- Zr2Pd2In (P42/mnm): DFT (r2SCAN) energy of formation -0.73 eV/atom
- Tl2Cd3Te4 (Ibam): r²SCAN+rVV10 density 6.93 g/cm³, energy above competing phases 53 meV/atom, cohesive energy 2.48 eV/atom